Computed values

At the TASK level, a Ga vacancy with added H near the interface of amorphous SiO₂ on amorphous InGaZnO₄ (in the amorphous InGaZnO₄, 2.6 Å away from interface 1) (remark: one site in one model; a metastable level in HSE06; the glass itself may hold the carrier; includes a wider rearrangement of the stack; the same calculation in HSE06 missed its lab check) shows an E_t − E_v (0/-1), a-InGaZnO₄ of 0.82 eV and an E_t − E_v (-1/-2), a-InGaZnO₄ of 0.39 eV.

At the HISS level, an O vacancy with added N near the interface of amorphous Al2O3 on amorphous InGaZnO4 (5.1 Å into the amorphous Al2O3 from interface 1) (remark: one site in one model; the same calculation in HSE06 missed its lab check) shows an E_t − E_v (+1/0), a-InGaZnO₄ of 2.10 eV and an E_t − E_v (0/-1), a-InGaZnO₄ of 2.81 eV.